Calculated properties

Sc4AsPS2 (P2/m) was studied in r2SCAN meta-GGA, where its states at the Fermi level equals 0.38 per eV per atom.